Formula  Space group  Theory  Result
trigonal SnMgF6  P-31c, #163  SevenNet-0 (machine-learned potential)  modulus of rigidity (Hill average) 28.37 GPa; Young's modulus E in the Hill approximation 64.39 GPa; c11 50.22 GPa; c12 7.32 GPa; c13 19.53 GPa; c33 87.14 GPa
tetragonal Al5Co2Ti  I4/mmm, #139  MACE-MPA-0 (machine-learned potential)  modulus of rigidity (Hill average) 84.97 GPa; Young's modulus E in the Hill approximation 208.0 GPa; c11 223.9 GPa; c12 61.07 GPa; c13 87.96 GPa; c33 208.3 GPa
rhombohedral GaCdPSe  R3m, #160  DFT (PBEsol)  modulus of rigidity (Hill average) 29.77 GPa; Young's modulus E in the Hill approximation 77.48 GPa; c11 104.9 GPa; c12 39.59 GPa; c13 40.79 GPa
rhombohedral PdTa  R-3m, #166  SevenNet-0 (machine-learned potential)  modulus of rigidity (Hill average) 33.57 GPa; Young's modulus E in the Hill approximation 95.67 GPa; E − E(P4/nmm) 253.7 meV atom⁻¹; VRH Poisson's ratio 0.425; vL (polycrystal) 4.247 km s⁻¹; transverse wave speed cT in a polycrystalline solid 1.533 km s⁻¹